Simulation summary

[LDA] La₂Ag₂Ge₃O₁₀ (#139): crystallographic density Dx = 7.319 g/cm3, average nearest-neighbor distance ⟨dNN⟩ = 1.957 Å, lattice parameter a = 3.630 Å, c = 30.00 Å, Ge-site bond distance averaged over the first neighbor shell = 1.854 Å
[PBE] zinc-blende AlAs (F-43m), +1.2% uniaxial strain along [001]: lowest ω_opt(Γ) (< 0 if imaginary) = 343.7 1/cm, average high-frequency dielectric constant = 9.576, static refractive index n(0) averaged over directions = 3.095; vs expt.: unstrained AlAs (F-43m): electronic permittivity = 8.16 (300 K), refractive index = 3.11 (at 633 nm)